Crystal  Space group  System  Method  Unit-cell edge length a [Å]  b lattice parameter [Å]  Cell length c [Å]  Average distance from the dopant site to its 4 nearest neighbors [Å]  ΔV/V (per-atom volumes) [%]
orthorhombic CuBSe<sub>2</sub>  #33  tellurium atom occupying a selenium lattice site (TeSe) (site 1 of 2), 1 in 16  r2SCAN meta-GGA  6.157  7.428  6.027  2.368  1.598